Calculated properties

Formula  System  Functional  IP_vert [eV]
gaseous BCl2(NEt2)  name: dichloro(diethylamino)borane  PBE0-D3(BJ)//ωB97X-D3(BJ)  9.11